Computed values

Task: estimate the HSE06 (relaxed in HSE06) result for O interstitial in an amorphous In-Ga mixed oxide (In:Ga = 3:1 by moles of metal) (at a site where it rests at charge 0 as a peroxide ion, with O bonded to Ga at 2.04 Å, In at 2.14 Å, and O bonded to In at 2.16 Å, In at 2.32 Å, In at 2.40 Å) (remark: a learned potential made the glass; not checked against measurements, and a related check on crystals missed; one site in one model).
Answer: effective U parameter (correlation energy) -1.09 eV